Calculated properties

Q: What does DFT (r2SCAN) give for TiN (Fm-3m) (in compression along [110], other stresses relaxed) (remark: past the first instability in r2SCAN)?
A: The strain energy (at 26% compressive strain) is 1329.1 meV/atom, the strain energy (at 26.5% compressive strain) is 1377.2 meV/atom, the strain energy (at 27% compressive strain) is 1423.6 meV/atom and the strain energy (at 28% compressive strain) is 1515.1 meV/atom.

Task: estimate the ωB97X-D3(BJ) result for gaseous PH(SiH3)⁻ (singlet, anion of: hydrido(silyl)phosphorus).
Answer: zero-point energy 0.874 eV, lowest harmonic wavenumber 214 cm-1 and highest harmonic wavenumber 2344 cm-1

Q: What does DD-PBE0 give for a substitutional nitrogen impurity (N_O) in amorphous InGaZnO4 prepared by melt quenching at 270 K/ps (at an O site originally bonded to Zn at 1.93 Å, In at 2.06 Å, In at 2.13 Å) (remark: a learned potential made the glass; not checked against measurements, and a related check on crystals missed; a single hole may be bound too weakly; one site in one model; includes a lasting rearrangement of the glass)?
A: The effective correlation energy U is 1.11 eV.

Q: What does r²SCAN+rVV10 give for acetone adsorbed on Si(100)-(2×1), with one Cl on each dimer atom (coverage 0.85 per nm², intact) (remark: at best metastable, as a reacted form is lower in r2SCAN+rVV10)?
A: The shortest nonbonded distance from adsorbate O to surface Cl is 3.18 Å.

Task: estimate the scalar-relativistic r²SCAN result for the isolated neutral Al–As diatomic system (lowest electronic state found, positive if the As end is positive).
Answer: dipole moment (1.1 Å apart) -0.83 D, dipole moment (1.2 Å apart) -1.14 D, dipole moment (1.3 Å apart) -1.53 D, dipole moment (1.4 Å apart) -1.93 D, dipole moment (1.5 Å apart) -2.31 D and dipole moment (1.6 Å apart) -2.63 D

Q: What does scalar-relativistic PBE0 give for the isolated neutral K–Os diatomic system (lowest electronic state found, head-on collision, by centre-of-mass energy) (remark: not checked against measurements; lacks spin-orbit coupling, which matters here)?
A: The distance of closest approach (at 1 eV) is 2.036 Å, the distance of closest approach (at 3 eV) is 1.837 Å, the distance of closest approach (at 10 eV) is 1.582 Å, the distance of closest approach (at 30 eV) is 1.347 Å and the distance of closest approach (at 100 eV) is 1.074 Å.

Task: estimate the a collision-limit estimate on ωB97M(2)//PBE0-D3(BJ) result for the gas-phase reaction TaF4(SH) → TaF4 + SH (remark: not checked against measurements).
Answer: log10 of an upper bound on the high-pressure rate constant in s⁻¹ (200 °C) -18.8, log10 of an upper bound on the high-pressure rate constant in s⁻¹ (300 °C) -12.4 and log10 of an upper bound on the high-pressure rate constant in s⁻¹ (400 °C) -8.0

Q: What does ωB97M-V/SMD//B3LYP-D4 give for the aqueous cleavage of the Hf-N bond of Hf(OH)3-NHHf(OH)3 (a cluster model of the oxidised surface of a nitride of Hf) by water (3 further explicit waters, in pure water, hydrolysis) (remark: this method missed its lab check; includes the metal's uptake of water; the metal may hold too few waters; forms with a further bridge, which can be much lower, were left out)?
A: The Gibbs energy of the reactant complex relative to the separated reactants (25 °C) is -149.4 kJ/mol, the Gibbs energy of the transition state relative to the separated reactants (Hf-N breaks, 25 °C) is -99.4 kJ/mol and the Gibbs energy of the product complex relative to the separated reactants (25 °C) is -199.0 kJ/mol.